Calculated properties

rev-vdW-DF2 gives Ta(CH3O)5(NH) adsorbed on N-terminated ε-TaN(10-11) a shortest adsorbate-surface Ta-Ta bond length of 3.21 Å, a shortest interfacial O–Ta bond, adsorbate O to surface Ta of 2.11 Å, a shortest interfacial N–Ta bond, adsorbate N to surface Ta of 2.08 Å, a longest Ta-O bond length in the adsorbate of 2.22 Å, a longest C-O bond length in the adsorbate of 1.44 Å and a Ta–N bond length in the adsorbate of 2.05 Å.